{"compound": "Ga4CdP4S", "space_group": "R3m", "system": "C on the P site, Wyckoff position 3a (0, 0, 0.25)", "method": "DD-RSH-CAM", "transition level above valence band (0/-1) [eV]": 0.06, "transition level below conduction band (0/-1) [eV]": 2.45}
{"compound": "2H-WSe2", "space_group": "P63/mmc", "system": "Nb on W's site", "method": "r²SCAN+rVV10 with HSE06 band edges", "transition level above valence band (0/-1) [eV]": 0.09, "transition level below conduction band (0/-1) [eV]": 1.41}
{"compound": "Zn3SeS2", "space_group": "Cc", "system": "Zn vacancy, Wyckoff position 4a (0.02, 0.24, 0.5)", "method": "HSE06 hybrid DFT", "transition level above valence band (+2/0) [eV]": 0.48, "transition level below conduction band (+2/0) [eV]": 2.50, "transition level above valence band (0/-1) [eV]": 0.80, "transition level below conduction band (0/-1) [eV]": 2.19, "transition level above valence band (-1/-2) [eV]": 0.91, "transition level below conduction band (-1/-2) [eV]": 2.07}
{"compound": "monoclinic zirconia", "space_group": "P2_1/c", "system": "defect pair of an O vacancy and C on the O site", "method": "HSE06 hybrid DFT", "transition level above valence band (0/-1) [eV]": 4.37, "transition level below conduction band (0/-1) [eV]": 0.84, "transition level above valence band (-1/-2) [eV]": 4.71, "transition level below conduction band (-1/-2) [eV]": 0.50}